nickel orthosilicate spinel, As-on-Si substitution (As$_{Si}$), 1 in 8 | DFT (PBEsol) | total magnetic moment per cell: 31 Bohr magnetons | largest on-site spin moment: 1.576 Bohr magnetons
CaY$_2$ZrO$_6$ [No. 146], Ti-on-Y substitution (Ti$_{Y}$) (site 2 of 2), 1 in 8 | MGGAC | total magnetic moment per cell: 1.003 Bohr magnetons | largest on-site spin moment: 0.839 Bohr magnetons
IGZO (InGaZnO$_4$) [No. 160], Mg-on-Ga substitution (Mg$_{Ga}$), 1 in 4 | DFT (PBEsol) (remark: doubtful: the moment doesn't fit the electron count, so bands are partly filled on this k-mesh) | total magnetic moment per cell: 0.752 Bohr magnetons | largest on-site spin moment: 0.090 Bohr magnetons
2H-SnS2 [P-3m1], Cu substituting for Sn, 1 in 9 | EV93 | total magnetic moment per cell: 0.998 Bohr magnetons | largest on-site spin moment: 0.255 Bohr magnetons
Si$_3$C [No. 146], B-on-C substitution (B$_{C}$) (site 3 of 3), 1 in 12 | DFT (PBEsol) (remark: doubtful) | total magnetic moment per cell: 0.383 Bohr magnetons | largest on-site spin moment: 0.020 Bohr magnetons
ZrGeSiN4 [I212121], Bi-for-Ge substitution (Bi_Ge), 1 in every 4 substituted | DFT (PBEsol) (remark: doubtful) | total magnetic moment per cell: 0.278 Bohr magnetons | largest on-site spin moment: 0.058 Bohr magnetons
CaPb$_2$O$_2$Cl$_2$, Sb-on-Pb substitution (Sb$_{Pb}$) in a sheet, 1 in 10 | DFT-LDA | total magnetic moment per cell: 1 Bohr magnetons | largest on-site spin moment: 0.732 Bohr magnetons
V$_2$CoAl [No. 139], neutral vanadium-on-Al antisite defect, 32-atom cell | r2SCAN meta-GGA (remark: doubtful) | total magnetic moment per cell: 5.152 Bohr magnetons
sodium hexafluorozirconate (Na$_2$ZrF$_6$) [No. 162], neutral Na vacancy (V$_{Na}$), 27-atom cell | r2SCAN+D3(BJ)-ATM | total magnetic moment per cell: 1 Bohr magnetons | largest on-site spin moment: 0.168 Bohr magnetons
Cs3MnO3 [P1], neutral Cs vacancy (5-fold site), 28-atom cell | TASK | total magnetic moment per cell: 1.008 Bohr magnetons | largest on-site spin moment: 3.689 Bohr magnetons
Cd2HgZnS4 [I-4], neutral Hg vacancy, 32-atom cell | DFT (PBEsol) (remark: doubtful) | total magnetic moment per cell: 0.324 Bohr magnetons | largest on-site spin moment: 0.030 Bohr magnetons
KVS$_2$O$_8$ [No. 12], neutral vanadium self-interstitial, 36-atom cell | mBEEF | total magnetic moment per cell: 11 Bohr magnetons | largest on-site spin moment: 2.722 Bohr magnetons